Within HSE06+D3(BJ), BiSe2 [P-1] (at 2 GPa) is found to have a calculated E_gap of 0.77 eV.

NaBa2O6At [Fm-3m] was studied in DSH, where its calculated E_gap equals 4.47 eV.